According to r2SCAN, L12 TiIr3 has a hyperbolic bandwidth of 0.00 eV, a chroma in the L*a*b* color space of 5, a lightness L* of 82, a CIELAB red–green component of -1, a b* of -5 and a plasma energy (minimum over polarisation directions) of 6.04 eV.
At the r2SCAN level, Ca2Ga3Ge (Pmm2, No. 25) shows a hyperbolic bandwidth of 0.00 eV, a chroma in the L*a*b* color space of 9, a lightness L* of 75.6, a CIELAB red–green component of -9, a b* of 2 and a plasma energy (minimum over polarisation directions) of 3.25 eV.
According to r2SCAN, Ti5MnSb2 (I4/mcm) has a hyperbolic bandwidth of 0.00 eV, a chroma in the L*a*b* color space of 3, a lightness L* of 77, a CIELAB red–green component of 1, a b* of 3 and a plasma energy (minimum over polarisation directions) of 1.97 eV.
According to r2SCAN, La4Cu3Sb8 (I-42m, No. 121) has a hyperbolic bandwidth of 0.42 eV, a chroma in the L*a*b* color space of 1, a lightness L* of 71, a CIELAB red–green component of 0.00, a b* of -1 and a plasma energy (minimum over polarisation directions) of 1.45 eV.
At the r2SCAN level, Y3GaO (Cmcm) shows a hyperbolic bandwidth of 0.11 eV, a chroma in the L*a*b* color space of 5, a lightness L* of 74.2, a CIELAB red–green component of -1, a b* of 5 and a plasma energy (minimum over polarisation directions) of 0.72 eV.
At the r2SCAN level, RhIr2Te6 (C2/m, No. 12) shows a hyperbolic bandwidth of 0.05 eV, a chroma in the L*a*b* color space of 3, a lightness L* of 76, a CIELAB red–green component of 0.00, a b* of -3 and a plasma energy (minimum over polarisation directions) of 1.32 eV.
At the r2SCAN level, YPt2Sn (P63/mmc) shows a hyperbolic bandwidth of 0.00 eV, a chroma in the L*a*b* color space of 13, a lightness L* of 70.9, a CIELAB red–green component of 8, a b* of 10 and a plasma energy (minimum over polarisation directions) of 3.13 eV.
At the r2SCAN level, Y2ScTe4 (C2/m, No. 12) shows a hyperbolic bandwidth of 0.00 eV, a chroma in the L*a*b* color space of 7, a lightness L* of 61.8, a CIELAB red–green component of -4, a b* of -6 and a flat-surface solar absorptance of 70 %.